Calculated properties

an As vacancy with added N near the interface of Al2O3 on cation-terminated In0.5Ga0.5As(001), 2.0 Å into the In0.5Ga0.5As from interface 1, the upper cation-terminated (001) face of In0.5Ga0.5As against Al2O3 by r2SCAN meta-GGA (remark: one site in one model; includes a wider rearrangement of the stack; not checked against measurements) => passivation reaction energy (negative if exothermic) exchanging atoms with N2 molecules (Fermi level at mid-gap of In0.5Ga0.5As) -0.35 eV, passivation reaction energy (negative if exothermic) from NH3, releasing 3/2 H2 (Fermi level at mid-gap of In0.5Ga0.5As) 0.64 eV